Simulation summary

CePt4Al4 (P4/nmm) was studied in DFT-r2SCAN, where its total magnetic moment per atom equals 0.00 Bohr magnetons per atom. Within DFT-r2SCAN, Ti5Mo2C3N4 (R-3m) is found to have a volume of 9.8 Å^3/atom. Within HSE06 with spin-orbit coupling, Na3N (Pm-3m) is found to have a theoretical energy gap of 0.00 eV. Within PBEsol+DMFT at 600 K with a fixed double counting, paramagnetic, FeNi2Al3 (P-3m1) (double counting: fixed, kelvin: 600) is found to have a DMFT gap in the paramagnetic phase of 0.0 eV, a mass enhancement m*/m from DFT+DMFT of 1.8, a γ_DMFT per f.u. of 15.9 mJ/(mol K²), a largest long-time local moment (z component, paramagnetic DMFT) of 0.7 μ_B and a largest DMFT instantaneous local moment m_inst along the spin quantisation axis of 1.73 μ_B. Within DFT-r2SCAN, K2Na8O5 (I4/m) is found to have a total magnetic moment per atom of 0.00 Bohr magnetons per atom. Within DFT-r2SCAN, Ir2MoO6 (P312) is found to have a theoretical band gap volume deformation potential of 0.70 eV, a bandgap shift per unit pressure of -2.6 meV per GPa and a theoretical derivative of the smallest direct bandgap with respect to ln V of 0.70 eV. BaNiP (P6_3/mmc) was studied in DFT-r2SCAN, where its total magnetic moment per atom equals 0.00 Bohr magnetons per atom. Within the RPA on the volume (on PBEsol's orbitals), Be2PdS3 (P-4m2) is found to have a V_0 (RPA) of 15.70 Å^3/atom. Within r²SCAN+D4, Si2H6S (Pnn2) is found to have a total magnetic moment per atom of 0.00 Bohr magnetons per atom. Within DFT-r2SCAN, WIrAl2 (P4/nmm) is found to have a maximum magnetic moment on an individual atom of 0.24 μ_B, a magnetization of 0.00 T, an unsigned degree of spin polarisation at E_F of 0.0 % and an energy gain of the FM state over the most stable alternative spin configuration of -5 meV per magnetic atom. Ba2SbCl (R-3m) was studied in DD-r²SCANH with spin-orbit coupling, where its theoretical energy gap equals 1.67 eV. Within r²SCAN+rVV10, Na2AgSb (Cmcm) is found to have a G of 17 GPa and a tensile modulus of 43 GPa. Within DFT-r2SCAN, Li3Sr3W2N7 (R-3m) is found to have a ΔE_f of -0.80 eV/atom. Within DFT-r2SCAN, RbEuO2 (R-3m) (remark: the magnetic order is undecided) is found to have a total magnetic moment per atom of 1.50 Bohr magnetons per atom. Co4NiZn (Amm2) was studied in DFT-r2SCAN, where its volume equals 11.1 Å^3/atom. ThPtP (P-6m2) was studied in DFT-PBEsol, where its phonon contribution to the resistivity at T = 300 K along the best-conducting axis equals 36.65 μΩ-cm, its maximum-to-minimum directional resistivity ratio equals 3.96, its phonon contribution to the electrical resistivity at 77 K (Ziman formula) equals 15.04 μΩ-cm, its phonon-limited temperature coefficient of resistivity α (300 K) equals 0.35 % per K, its τ_Drude(300 K) equals 4.7 fs and its Drude plasma frequency ω_p from PBEsol equals 3.76 eV. Within DFT-HSE06, Rb3LiBe4As4 (Cm) is found to have a theoretical energy gap of 2.15 eV. Within DFT-PBE, Be2Si (Fm-3m) is found to have a total magnetic moment per atom of 0.00 Bohr magnetons per atom. dilithium oxide (P6_3mc) was studied in DFT-PBE, where its theoretical minimum direct energy gap equals 4.97 eV. KInAt4 (I222) was studied in DFT-r2SCAN, where its calculated density equals 5.35 g/cm^3 and its E_hull (compound itself excluded from the hull) equals -30 meV/atom. BaCr2Se2 (I4/mmm) was studied in DFT-r2SCAN, where its calculated density equals 5.70 g/cm^3, its E_hull (compound itself excluded from the hull) equals 181 meV/atom and its cohesion energy equals 3.88 eV/atom. Within DFT-r2SCAN, Mn6PdAu2 (Fmmm) is found to have a total magnetic moment per atom of 0.00 Bohr magnetons per atom. Within DFT-PBE, FeVMoO7 (Cc) is found to have a total magnetic moment per atom of 0.00 Bohr magnetons per atom. Within DFT-r2SCAN, ScMnCo2 (P4/mmm) is found to have a total magnetic moment per atom of 1.12 Bohr magnetons per atom.